ZrGeO$_4$ [Cmmm] was studied in DFT (PBE), where its mean electron effective mass equals 0.35 m_e.

Within DFT (PBEsol), Ba$_2$SnTiO$_6$ [P4/mmm] (-1% (110) biaxial strain) (remark: doubtful) is found to have a mean electron effective mass of 0.65 m_e.

AgNaCl$_2$ [R$\bar{3}$m] was studied in DFT (PBEsol), where its mean electron effective mass equals 0.34 m_e.

CuAlW$_2$O$_8$ [P2] was studied in PBE+U (remark: doubtful), where its mean electron effective mass equals 2.47 m_e.

Within DFT (PBEsol), ZnHgS2 [P3m1] is found to have a mean electron effective mass of 0.06 m_e.

Within DFT (PBE), In$_2$Ga$_2$AlN$_5$ [C222$_1$] (+1% [010] uniaxial strain, lateral dimensions fixed) is found to have a mean electron effective mass of 0.10 m_e.

GaAs was studied in r2SCAN meta-GGA, where its mean electron effective mass equals 0.05 m_e. Experiment gives it an electron mass of 0.067 m_e (zinc blende, 0 K).

rutile GeO$_2$ (+1% (100) biaxial strain) was studied in r2SCAN meta-GGA, where its mean electron effective mass equals 0.25 m_e.

A sheet of GeSb2Te4 (+1.5% biaxial strain in its plane) was studied in DFT (PBE) (remark: doubtful: the gap is so narrow that the bands may be inverted), where its mean electron effective mass equals 0.09 m_e.

Within PBE+D4, Sb$_2$SSeI$_2$ [Pmn2$_1$] (-2.4% uniaxial deformation along [010]) is found to have a mean electron effective mass of 0.32 m_e.

InGa$_2$AlO$_6$ [R3] was studied in PBEsol+D3(BJ), where its mean electron effective mass equals 0.24 m_e.

Within DFT (PBEsol), a 2D form of ZrSSe (remark: doubtful: the k-points may have missed a band edge, or a crossing of bands) is found to have a mean electron effective mass of 0.86 m_e.

Within DFT (PBEsol), Ga2AlN3 [P3m1] (at 8 GPa) is found to have a mean electron effective mass of 0.24 m_e.

Within DFT (PBEsol), Sc$_2$O$_2$Se [I4/mmm] is found to have a mean electron effective mass of 2.84 m_e.

Within DFT (PBEsol), NaAlSiO4 [P63] is found to have a mean electron effective mass of 0.50 m_e.

Within revPBE, Al$_2$PSb [R3m] (-3% uniaxial deformation along [0001]) (remark: doubtful: the differences between the cells may be largely numerical noise or rounding) is found to have a mean electron effective mass of 0.16 m_e.